Calculated properties

When triclinic RhSi4P4 in P1, #1 is calculated with r²SCAN, the reflectance at a wavelength of 450 nm is 42 %, the reflectance at a wavelength of 550 nm is 32 %, the reflectance at a wavelength of 633 nm is 25 % and the reflectance at a wavelength of 650 nm is 24 %.
When tetragonal Mg8CuZn4 in I4/m, #87 is calculated with r²SCAN, the reflectance at a wavelength of 450 nm is 87 %, the reflectance at a wavelength of 550 nm is 88 %, the reflectance at a wavelength of 633 nm is 89 % and the reflectance at a wavelength of 650 nm is 89 %.
When orthorhombic RhCu5Zn6 in Cmmm, #65 is calculated with r²SCAN, the reflectance at a wavelength of 450 nm is 50 %, the reflectance at a wavelength of 550 nm is 64 %, the reflectance at a wavelength of 633 nm is 74 % and the reflectance at a wavelength of 650 nm is 76 %.
We ran r2SCAN+U on orthorhombic UNb2O7 in Cmcm, #63 and found that its reflectance at a wavelength of 450 nm is 18 %, its reflectance at a wavelength of 550 nm is 17 %, its reflectance at a wavelength of 633 nm is 18 % and its reflectance at a wavelength of 650 nm is 18 %.
When orthorhombic La2Pd5Zn4 in Fmmm, #69 is calculated with r²SCAN, the reflectance at a wavelength of 450 nm is 52 %, the reflectance at a wavelength of 550 nm is 55 %, the reflectance at a wavelength of 633 nm is 57 % and the reflectance at a wavelength of 650 nm is 58 %.
When tetragonal ScCu2Si2 in I4/mmm, #139 is calculated with r²SCAN, the reflectance at a wavelength of 450 nm is 49 %, the reflectance at a wavelength of 550 nm is 52 %, the reflectance at a wavelength of 633 nm is 54 % and the reflectance at a wavelength of 650 nm is 54 %.
When Sc6BiSb3As2 in C2/m is calculated with r²SCAN, the reflectance at a wavelength of 450 nm is 46 %, the reflectance at a wavelength of 550 nm is 42 %, the reflectance at a wavelength of 633 nm is 43 % and the reflectance at a wavelength of 650 nm is 43 %.
We ran r²SCAN on orthorhombic Ru3Ir in Pmmn, #59 and found that its reflectance at a wavelength of 450 nm is 73 %, its reflectance at a wavelength of 550 nm is 70 %, its reflectance at a wavelength of 633 nm is 66 % and its reflectance at a wavelength of 650 nm is 65 %.
We ran r²SCAN on LaNi2 in I41/amd and found that its reflectance at a wavelength of 450 nm is 55 %, its reflectance at a wavelength of 550 nm is 59 %, its reflectance at a wavelength of 633 nm is 58 % and its reflectance at a wavelength of 650 nm is 58 %.
When tetragonal VFeNi2 in P4/mmm, #123 is calculated with r²SCAN, the reflectance at a wavelength of 450 nm is 63 %, the reflectance at a wavelength of 550 nm is 67 %, the reflectance at a wavelength of 633 nm is 65 % and the reflectance at a wavelength of 650 nm is 66 %.
When tetragonal Ba2Pd4Zn3Ga in P-4m2, #115 is calculated with r²SCAN, the reflectance at a wavelength of 450 nm is 49 %, the reflectance at a wavelength of 550 nm is 62 %, the reflectance at a wavelength of 633 nm is 63 % and the reflectance at a wavelength of 650 nm is 64 %.
When rhombohedral Ir3In2S2 in R-3m, #166 is calculated with r²SCAN, the reflectance at a wavelength of 450 nm is 39 %, the reflectance at a wavelength of 550 nm is 49 %, the reflectance at a wavelength of 633 nm is 51 % and the reflectance at a wavelength of 650 nm is 51 %.
When RhAuAl2 in Cm is calculated with r²SCAN, the reflectance at a wavelength of 450 nm is 48 %, the reflectance at a wavelength of 550 nm is 48 %, the reflectance at a wavelength of 633 nm is 51 % and the reflectance at a wavelength of 650 nm is 51 %.
We ran r²SCAN on Zn5Al7 in Pmm2 and found that its reflectance at a wavelength of 450 nm is 87 %, its reflectance at a wavelength of 550 nm is 83 %, its reflectance at a wavelength of 633 nm is 79 % and its reflectance at a wavelength of 650 nm is 78 %.
When hexagonal AgZn3 in P6_3/mmc, #194 is calculated with r²SCAN, the reflectance at a wavelength of 450 nm is 72 %, the reflectance at a wavelength of 550 nm is 65 %, the reflectance at a wavelength of 633 nm is 59 % and the reflectance at a wavelength of 650 nm is 57 %.
When Ba2PdPt4In3 in P-4m2 is calculated with r²SCAN, the reflectance at a wavelength of 450 nm is 50 %, the reflectance at a wavelength of 550 nm is 47 %, the reflectance at a wavelength of 633 nm is 54 % and the reflectance at a wavelength of 650 nm is 55 %.
When rhombohedral Sc5In2 in R-3m, #166 is calculated with r²SCAN, the reflectance at a wavelength of 450 nm is 47 %, the reflectance at a wavelength of 550 nm is 53 %, the reflectance at a wavelength of 633 nm is 54 % and the reflectance at a wavelength of 650 nm is 53 %.
We ran r²SCAN on orthorhombic Pd6Cu5S in Immm, #71 and found that its reflectance at a wavelength of 450 nm is 53 %, its reflectance at a wavelength of 550 nm is 58 %, its reflectance at a wavelength of 633 nm is 59 % and its reflectance at a wavelength of 650 nm is 60 %.
We ran r²SCAN on tetragonal Fe5Rh4Pd in P4/mmm, #123 and found that its reflectance at a wavelength of 450 nm is 56 %, its reflectance at a wavelength of 550 nm is 57 %, its reflectance at a wavelength of 633 nm is 56 % and its reflectance at a wavelength of 650 nm is 56 %.
We ran r2SCAN+rVV10 on hexagonal Pd2SbTe2 in P6_3/mmc, #194 and found that its reflectance at a wavelength of 450 nm is 66 %, its reflectance at a wavelength of 550 nm is 64 %, its reflectance at a wavelength of 633 nm is 62 % and its reflectance at a wavelength of 650 nm is 62 %.
When orthorhombic Dy6Ni2Ga in Immm, #71 is calculated with r²SCAN, the reflectance at a wavelength of 450 nm is 51 %, the reflectance at a wavelength of 550 nm is 54 %, the reflectance at a wavelength of 633 nm is 57 % and the reflectance at a wavelength of 650 nm is 58 %.
We ran r²SCAN on tetragonal MgRhSn in P4/nmm, #129 and found that its reflectance at a wavelength of 450 nm is 43 %, its reflectance at a wavelength of 550 nm is 53 %, its reflectance at a wavelength of 633 nm is 54 % and its reflectance at a wavelength of 650 nm is 54 %.
We ran r²SCAN on monoclinic LiPb2PdO6 in P2_1/c, #14 and found that its reflectance at a wavelength of 450 nm is 28 %, its reflectance at a wavelength of 550 nm is 28 %, its reflectance at a wavelength of 633 nm is 25 % and its reflectance at a wavelength of 650 nm is 24 %.
We ran r2SCAN+rVV10 on rhombohedral AgTe2Se in R3m, #160 and found that its reflectance at a wavelength of 450 nm is 84 %, its reflectance at a wavelength of 550 nm is 84 %, its reflectance at a wavelength of 633 nm is 83 % and its reflectance at a wavelength of 650 nm is 83 %.